Computed values

α-GeTe (R3m), Na on Ge's site
functional: r²SCAN+rVV10 with HSE06 band edges
remark: this method missed its lab check
highest stable defect charge state: 0.00 e
lower end of the stable charge-state range: -1 e

polar orthorhombic Hf₀.₅Zr₀.₅O₂ (space group Pca2₁), (001) epitaxial film, -2% biaxial strain, alloy modeled by one Hf₁₆Zr₁₆O₆₄ SQS
functional: r²SCAN+rVV10
mass per unit volume: 8.499 g cm⁻³
effective phonon frequency of the polar modes: 329 cm⁻¹

Rh substituting for one Al atom in the top layer of Al/Ir-terminated IrAl(110)
functional: rev-vdW-DF2
remark: this method missed its lab check on pure metals
substitution energy E_sub (Rh on the Al site, elemental solid reference states): 2.69 eV
segregation energy ΔE_seg referenced to a like site 4.4 Å beneath the surface (negative values favour this site): -0.69 eV

SiCl(CH₃)₃* dissociation into SiCl(CH₃)₂* and CH₃* on Co(0001)
functional: optB88-vdW//rev-vdW-DF2
remark: the same calculation in rev-vdW-DF2 missed its lab check; the path may rise further; only an estimate, as no saddle converged; further bonds break past the saddle
forward barrier E_a,fwd, referenced to the adsorbed reactant: 1.11 eV
E_a,app (from the gas-phase reactant): 0.46 eV